MACE-MPA-0 (machine-learned potential) run on Co3Ni in R-3m finished: elastic constant C44 = 90.74 GPa, Poisson's ratio (Hill average) = 0.283, longitudinal speed of sound in a polycrystal = 6.192 km/s, transverse speed of sound in a polycrystal = 3.408 km/s, elastic Debye temperature = 509.6 K
MACE-MPA-0 (machine-learned potential) run on MgAlInPbO6 in R3 finished: elastic constant C44 = 64.07 GPa, Poisson's ratio (Hill average) = 0.303, longitudinal speed of sound in a polycrystal = 6.122 km/s, transverse speed of sound in a polycrystal = 3.257 km/s, elastic Debye temperature = 477.2 K
MACE-MPA-0 (machine-learned potential) run on In2Al4N5P in P3m1 finished: elastic constant C44 = 39.90 GPa, Poisson's ratio (Hill average) = 0.333, Vickers hardness (empirical estimate) = 7.787 GPa, longitudinal speed of sound in a polycrystal = 6.805 km/s, transverse speed of sound in a polycrystal = 3.402 km/s, elastic Debye temperature = 475.8 K
PET-OMat-S (machine-learned potential) run on InGa2Al3P6 in P3m1 finished: elastic constant C44 = 36.59 GPa, Poisson's ratio (Hill average) = 0.258, Vickers hardness (empirical estimate) = 6.525 GPa, longitudinal speed of sound in a polycrystal = 6.320 km/s, transverse speed of sound in a polycrystal = 3.610 km/s, elastic Debye temperature = 427.9 K
PET-MAD-S 1.6 (machine-learned potential) run on BaSrPCl in R3m finished: elastic constant C44 = 17.89 GPa, Poisson's ratio (Hill average) = 0.233, longitudinal speed of sound in a polycrystal = 3.758 km/s, transverse speed of sound in a polycrystal = 2.217 km/s, elastic Debye temperature = 228.4 K
SevenNet-l3i5 (machine-learned potential) run on SnPb4CGe4 in I-4m2 finished: elastic constant C44 = 10.15 GPa, Poisson's ratio (Hill average) = 0.401, longitudinal speed of sound in a polycrystal = 3.036 km/s, transverse speed of sound in a polycrystal = 1.233 km/s, elastic Debye temperature = 134.3 K
MACE-MPA-0 (machine-learned potential) run on NaAg2InCl6 in R3 finished: elastic constant C44 = 4.78 GPa, Poisson's ratio (Hill average) = 0.391, longitudinal speed of sound in a polycrystal = 3.049 km/s, transverse speed of sound in a polycrystal = 1.288 km/s, elastic Debye temperature = 146.8 K
PBEsol run on Hg6TeS5 in P31m finished: elastic constant C44 = 12.44 GPa, Poisson's ratio (Hill average) = 0.378, longitudinal speed of sound in a polycrystal = 3.133 km/s, transverse speed of sound in a polycrystal = 1.389 km/s, elastic Debye temperature = 155.8 K